Simulation summary

Task: estimate the r2SCAN+rVV10 result for the (10-10) surface of Cs2S2O6 in P63mc (remark: may be polar).
Answer: surface energy 0.73 J/m²

Q: What does r2SCAN give for the orthorhombic BeGeN<sub>2</sub>(0 1 1) surface in #26 (remark: may be polar)?
A: The surface energy is 2.78 J/m².

Task: estimate the r2SCAN result for the (110) surface of In2GaAlP4 in I-42m.
Answer: surface energy 0.82 J/m²

Task: estimate the r2SCAN+rVV10 result for the trigonal Ni<sub>4</sub>B<sub>9</sub>N<sub>9</sub>Br<sub>8</sub>(10-12) surface in #156 (remark: may be polar).
Answer: surface energy 1.37 J/m²

Task: estimate the r2SCAN result for the tetragonal LaPt<sub>2</sub>Si<sub>2</sub>(1 0 0) surface in #139.
Answer: surface energy 1.18 J/m²

Q: What does r2SCAN give for the orthorhombic Ca<sub>2</sub>CrRe<sub>2</sub>O<sub>12</sub>(1 0 0) surface in #60 (no spin)?
A: The surface energy is 0.19 J/m².

Task: estimate the r2SCAN+rVV10 result for the orthorhombic Cu<sub>3</sub>PSe<sub>2</sub>S<sub>2</sub>(2 1 0) surface in #31.
Answer: surface energy 0.48 J/m²

Task: estimate the r2SCAN result for the monoclinic Sr<sub>2</sub>Bi<sub>2</sub>ZnTi<sub>3</sub>O<sub>12</sub>(0 1 0) surface in #8.
Answer: surface energy 1.25 J/m²

Task: estimate the r2SCAN result for the trigonal Li<sub>3</sub>Ag<sub>2</sub>F<sub>4</sub>(01-13) surface in #164.
Answer: surface energy 0.49 J/m²

Task: estimate the r2SCAN result for a (1 0 2) slab of orthorhombic divanadium carbide (V<sub>2</sub>C) in #62.
Answer: surface energy 3.45 J/m²

Task: estimate the r2SCAN+rVV10 result for the cubic Ba<sub>2</sub>SnSbO<sub>6</sub>(1 1 1) surface in #225.
Answer: surface energy 0.60 J/m²

Task: estimate the r2SCAN result for the orthorhombic BaPd<sub>4</sub>Sb<sub>4</sub>(1 1 2) surface in #63.
Answer: surface energy 0.48 J/m²

Task: estimate the r2SCAN+rVV10 result for the orthorhombic Zn<sub>4</sub>Sb<sub>2</sub>Te<sub>3</sub>(2 1 0) surface in #17.
Answer: surface energy 0.40 J/m²

Q: What does r2SCAN give for the tetragonal Mg<sub>2</sub>Si<sub>5</sub>As<sub>8</sub>(1 0 1) surface in #81?
A: The surface energy is 0.54 J/m².

Q: What does r2SCAN+rVV10 give for the orthorhombic Ba<sub>2</sub>ZrTe<sub>2</sub>Se<sub>2</sub>(1 0 1) surface in #55?
A: The surface energy is 0.54 J/m².

Task: estimate the r2SCAN result for the orthorhombic Na<sub>3</sub>Au<sub>5</sub>S<sub>4</sub>(1 0 0) surface in #68 (remark: may be polar).
Answer: surface energy 0.60 J/m²